YPdAg4 (R3m) by r2SCAN → average volume per atom 18.9 Å3/atom